r2SCAN+rVV10 gives Sr2Cu2ThSe5 (C2/m) a formation enthalpy of -1.62 eV per atom.

DFT-r2SCAN predicts that CsBiO2 (C2/c) has a formation enthalpy of -1.45 eV per atom.

r2SCAN+U gives Ba2MnTeO6 (Fm-3m) a formation enthalpy of -2.41 eV per atom.

r2SCAN+U predicts that InVF3 (P63mc) has a formation enthalpy of -2.44 eV per atom.